Simulation summary

DFT (PBEsol) predicts that a nitrogen dopant on an oxygen site (next to 2 W) in K2ZrWO6 (space group P4/mmm, No. 123) (with 16.7% nitrogen) has a lattice constant a of 4.048 Å, a unit-cell parameter c of 8.158 Å, an average nearest-neighbor distance at the 2-coordinate dopant site of 2.027 Å and a relative change in volume per atom of 1.150 %.
DFT (LDA) gives the (110) surface of CoCuAl (space group I4mm) (10.0 Å film) a computed energy gap of 0.00 eV.
DFT (PBEsol) gives the (11-20) surface of GeSi3 (space group R3m) (5.8 Å film, hydrogen-capped) a distance between the slab's top and bottom atomic planes, not counting H of 3.893 Å and a closest contact distance among atoms other than hydrogen of 2.343 Å.
DFT (PBE) gives a chlorine dopant on a sulfur site (4-fold site) in In2V2O3S3 (space group C2, No. 5) (with 16.7% chlorine) a lattice constant a of 10.89 Å, a b-axis length of 5.758 Å, a unit-cell parameter c of 6.418 Å, an average nearest-neighbor distance at the 4-coordinate dopant site of 2.835 Å and a relative change in volume per atom of 2.029 %.
hybrid DFT (HSE06) gives a free-standing 2D crystal of InSbSeTe2 (space group R3m, No. 160) (2-layer stack) (remark: doubtful) an ionization energy of 5.43 eV.
WC predicts that a sheet of CdCl2-type CoCl2 (space group R-3m) (2 layers) has an ionization energy of 6.19 eV.
PBE+D3(BJ) gives a tellurium dopant on an iodine site (next to 2 Cd) in CdHgI4 (space group P-4m2, No. 115) (with 25% tellurium) a lattice constant a of 4.156 Å, a unit-cell parameter c of 13.18 Å, an average nearest-neighbor distance at the 2-coordinate dopant site of 2.820 Å and a relative change in volume per atom of -5.834 %.
DFT (PBE) predicts that the (001) surface of SrZrO3 (space group Pnma) (8.6 Å film) has an ionization energy of 5.44 eV.
DFT (LDA) predicts that the (111) surface of Be3Mn (space group Pm-3m) (5.6 Å film) has a DOS within ~0.2 eV of EF of 0.740 states/eV per atom and a largest local spin magnetic moment μ_spin of 0.001 μ_B.
rigid-ion Morse (force field) predicts that the (001) surface of rock-salt CaO (space group Fm-3m) (9.6 Å film) has an E_surf of 0.81 J/m^2. Experiment gives CaO (Fm-3m) a mean surface energy of 1.31 J/m² (296 K, total surface energy, heat of solution).
hybrid DFT (HSE06) predicts that Ge3SSeTe(010) surface (space group Cm, No. 8) (4.0 Å thick layer) has an electron affinity χ of 3.81 eV.
DFT (PBE) gives HfNi2Si2(100) surface (space group I4/mmm, No. 139) (3.7 Å thick layer) a DOS within ~0.2 eV of EF of 0.579 states/eV per atom.